Computed values

clean W(110) surface, reaction Hf(NMe2)4 → C8H23HfN4* + H* (by C-H scission; Hf(NMe2)4 = tetrakis(dimethylamido)hafnium) at a full inhibitor layer of dichlorodimethylsilane (bound by SiMe2Cl2 → SiC2H6* + 2 Cl*; 2.0 per nm²), lateral cell area: 1.48 nm² / optB88-vdW//r2SCAN+rVV10 (remark: not checked against measurements; the inhibitors move aside, over an unknown barrier) / TS energy relative to separated reactants -0.34 eV / reaction barrier from the adsorbed state 0.58 eV / shift of the transition-state energy by the inhibitor, inhibited less uninhibited surface, each at its best site 2.59 eV / ΔEr for forming the adsorbed products from the non-interacting reactants -0.84 eV
clean Ru(0001) surface, reaction Hf(NMe2)4 → Hf(NMe2)3* + NMe2* (Hf(NMe2)4 = tetrakis(dimethylamido)hafnium) at a full inhibitor layer of (dimethylamino)dimethyl(octyl)silane (bound by SiMe2(nOct)(NMe2) → SiC12H28N* + ½ H2; 1.9 per nm²), less one molecule per cell,, lateral cell area: 1.57 nm² / rev-vdW-DF2//r2SCAN+rVV10 (remark: not checked against measurements; the reference layer relaxed to a lower form) / TS energy relative to separated reactants 0.77 eV / reaction barrier from the adsorbed state 1.81 eV / shift of the transition-state energy by the inhibitor, inhibited less uninhibited surface, each at its best site 3.33 eV / ΔEr for forming the adsorbed products from the non-interacting reactants 0.39 eV
clean Cu(111) surface, reaction Ru(EtCp)2 → Ru(EtCp)* + EtCp* (Ru(EtCp)2 = bis(ethylcyclopentadienyl)ruthenium) at a full inhibitor layer of imidazole (bound by imidazole → C3H3N2* + ½ H2; 6.1 per nm²), less one molecule per cell,, lateral cell area: 1.48 nm² / optB88-vdW//r2SCAN+rVV10 (remark: not checked against measurements; a surface atom is drawn up, over an unknown barrier; from a constrained structure, not a true saddle; its electronic state is in doubt) / TS energy relative to separated reactants 3.37 eV / reaction barrier from the adsorbed state 4.24 eV
OH-terminated amorphous HfO2 (6.7 OH nm⁻²), reaction Hf(NMe2)4 → HfC8H24N4(H)* (in which the surface's O-H bond parts, with what it took from the surface in brackets; Hf(NMe2)4 = tetrakis(dimethylamido)hafnium) at a full inhibitor layer of HCOOH (bound by HCOOH + OH* → CHO2* + H2O; 6.7 per nm²), less one molecule per cell,, lateral cell area: 1.19 nm² / HSE06-D3(BJ)//r2SCAN+rVV10 (remark: not checked against measurements; an unconfirmed saddle; one patch of a glass that a learned potential made) / TS energy relative to separated reactants -0.15 eV / reaction barrier from the adsorbed state 1.14 eV
clean TiN(100), reaction [C4H9S]* + AlH3(NMe3) → H* + [C4H9S]AlH2(NMe3) (AlH3(NMe3) = trihydrido(trimethylamine)aluminium) at a full inhibitor layer of butanethiol (bound by BuSH → C4H9S* + ½ H2; 5.6 per nm²), lateral cell area: 1.78 nm² / r2SCAN+rVV10 (remark: not checked against measurements; a higher saddle may lie on the way; from a constrained structure, not a true saddle; the reference layer relaxed to a lower form; the top is only an upper limit; the top may be a constrained point on the way into the layer) / TS energy relative to separated reactants 1.43 eV
amorphous SiO2 with 4.1 OH per nm², reaction O-[C3H9Si]* + Ta(NtBu)(NMe2)3 → O-Ta(NtBu)(NMe2)2* + [C3H9Si]NMe2 (Ta(NtBu)(NMe2)3 = (tert-butylimido)tris(dimethylamido)tantalum) at a full inhibitor layer of (dimethylamino)trimethylsilane (bound by SiMe3(NMe2) + H* → SiC3H9* + C2H7N; 2.8 per nm²), 1.45 nm² cell / ωB97M-V//r2SCAN+rVV10 (remark: not checked against measurements; from a constrained structure, not a true saddle; one patch of a glass that a learned potential made; the slab has a lower form) / TS energy relative to separated reactants 1.74 eV / reaction barrier from the adsorbed state 2.52 eV